Simulation summary

Formula, Space group, System, Functional, Remark, Surface energy [J/m2]
BaCa2P2, P-3m1, "(10-11) surface, 7.2 Å film", vdW-DF2, doubtful: it includes the strain energy of another functional's geometry, 0.50
Pb5SSe2Te2, Imm2, "(100) slab, 8.8 Å slab", SG4, doubtful: it includes the strain energy of another functional's geometry, 0.31
LiMoOsAl, F-43m, "(110) slab, 8.5 Å slab", r²SCAN, -, 2.43
LiCdBO3, P-1, "(001) slab, 5.5 Å slab", r²SCAN, -, 0.39
HfPd3, R-3m, "(0001) slab, 4.6 Å slab", HSE, doubtful: it includes the strain energy of another functional's geometry, 1.66
Y2Co2Ga, Cmmm, "(100) surface, 5.6 Å film", GGA-PBEsol, -, 1.64
IrZnIn2, P63/mmc, "(0001) slab, 8.6 Å slab", optB88-vdW, doubtful: it includes the strain energy of another functional's geometry, 0.98
Fe2RhAu, I4/mmm, "(100) slab, 3.8 Å slab", AM05, doubtful: it includes the strain energy of another functional's geometry, 2.27
LaPd4Sn2, P42/mnm, "(001) slab, 10.6 Å slab", HISS, doubtful: it includes the strain energy of another functional's geometry, 1.35
Au2SiTe4, I-42m, "(101) surface, 10.4 Å film", r²SCAN, -, 0.21
Pd5Ni, P4/mmm, "(101) slab, 5.3 Å slab", MEAM (force field), -, 1.61
Ni2In2Bi, P3m1, "(11-20) slab, 4.4 Å slab", HSE, doubtful: it includes the strain energy of another functional's geometry, 0.64